DFT-PBEsol gives the band of the Si-O stretch of OH bonded to Hf and Si (one mode per cell) at the reacting site after the step O-SiMe3* + HfCl4 → O-HfCl3* + SiMe3Cl (earlier: SiMe3(NMe2) binds at O-H and loses NMe2 as HNMe2) on SiO$_{2}$(101) (α-cristobalite, 4.9 single silanols/nm²) (cell area 1.6 nm²) (remark: such values missed their lab check in r2SCAN+rVV10; the product may have lower forms; less sure, as it couples to atoms that were held) a harm. freq. of 807 1/cm.